Calculated properties

According to binary-encounter-Bethe (BEB) theory on G0W0 levels//ωB97X-D3(BJ), gaseous AsO2 (name: arsenic dioxide) (remark: not checked against measurements) has an incident electron energy at maximum ionization cross section of 86 eV. According to binary-encounter-Bethe (BEB) theory on G0W0 levels//ωB97X-D3(BJ), gaseous Sn(OMe)4 (name: tetramethoxotin) (remark: not checked against measurements) has an incident electron energy at maximum ionization cross section of 81 eV. According to binary-encounter-Bethe (BEB) theory on G0W0 levels//ωB97X-D3(BJ), gaseous SbHF (name: fluorohydridoantimony) (remark: not checked against measurements) has an incident electron energy at maximum ionization cross section of 70 eV. At the binary-encounter-Bethe (BEB) theory on G0W0 levels//ωB97X-D3(BJ) level, gaseous SnF3I (name: trifluoroiodotin) (remark: not checked against measurements) shows an incident electron energy at maximum ionization cross section of 83 eV. At the binary-encounter-Bethe (BEB) theory on G0W0 levels//ωB97X-D3(BJ) level, gaseous SnMeEt (name: ethyl(methyl)tin) (remark: not checked against measurements) shows an incident electron energy at maximum ionization cross section of 62 eV. At the binary-encounter-Bethe (BEB) theory on G0W0 levels//ωB97X-D3(BJ) level, gaseous GeF4(py) (name: tetrafluoro(pyridine)germanium) (remark: not checked against measurements) shows an incident electron energy at maximum ionization cross section of 92 eV. According to binary-encounter-Bethe (BEB) theory on G0W0 levels//ωB97X-D3(BJ), gaseous In(MeCp)Me2 (name: dimethyl(methylcyclopentadienyl)indium) (remark: not checked against measurements) has an incident electron energy at maximum ionization cross section of 70 eV. At the binary-encounter-Bethe (BEB) theory on G0W0 levels//ωB97X-D3(BJ) level, gaseous InMe2(dmp) (name: (3-dimethylaminopropyl)dimethylindium (DADI)) (remark: not checked against measurements) shows an incident electron energy at maximum ionization cross section of 72 eV. At the binary-encounter-Bethe (BEB) theory on G0W0 levels//ωB97X-D3(BJ) level, gaseous Zn(CF3) (name: (trifluoromethyl)zinc) (remark: not checked against measurements) shows an incident electron energy at maximum ionization cross section of 111 eV. According to binary-encounter-Bethe (BEB) theory on G0W0 levels//ωB97X-D3(BJ), gaseous AsCl2(NHMe) (name: dichloro(methylamino)arsine) (remark: not checked against measurements) has an incident electron energy at maximum ionization cross section of 68 eV. At the binary-encounter-Bethe (BEB) theory on G0W0 levels//ωB97X-D3(BJ) level, gaseous [AlH3]2 (name: aluminium trihydride dimer) (remark: not checked against measurements) shows an incident electron energy at maximum ionization cross section of 56 eV. At the binary-encounter-Bethe (BEB) theory on G0W0 levels//ωB97X-D3(BJ) level, gaseous As(SH)2 (name: bis(sulfanyl)arsenic) (remark: not checked against measurements) shows an incident electron energy at maximum ionization cross section of 57 eV.